## the gas-phase reaction MoO2 → MoO + O
RPBE//PBE0-D3(BJ) results
remark: not checked against measurements
ΔHr(T = 298 K): 658.4 kJ/mol

## Pca2_1 ZrO2:(Gd,Ga) with 3.12% Gd and 3.12% Ga on the cation sublattice and 1.56% charge-compensating V_O on the O sublattice, zero stress, single Zr30GdGaO63 SQS, single domain, axis 1 ∥ long axis, axis 3 ∥ P (fluorite reference)
r2SCAN+rVV10 results
remark: not checked against measurements
elastic modulus C44: 74 GPa
elastic modulus C55: 70 GPa
elastic modulus C66: 109 GPa

## gas-phase reaction MoOF4 + SiF(OSiH3)3 → Mo(OSi(OSiH3)3)F5, second reactant: a molecular model of a fluoride; surface modeled: silica
PW6B95-D3(BJ)//ωB97X-D3(BJ) (ωB97X-V for some structures) results
remark: not checked against measurements
ΔH‡(298 K) relative to separated reactants on the singlet surface: 111.3 kJ/mol

## gaseous GaH3(SMe2), name: (dimethyl sulfide)trihydridogallium
binary-encounter-Bethe (BEB) theory on Hartree-Fock orbitals with an ωB97M-V threshold results
remark: not checked against measurements
total ionization cross section at an incident electron energy of 10 eV: 0.0237 Å²
total ionization cross section at an incident electron energy of 12 eV: 0.729 Å²
total ionization cross section at an incident electron energy of 15 eV: 2.21 Å²
total ionization cross section at an incident electron energy of 20 eV: 5.16 Å²
total ionization cross section at an incident electron energy of 30 eV: 9.40 Å²
total ionization cross section at an incident electron energy of 50 eV: 12.7 Å²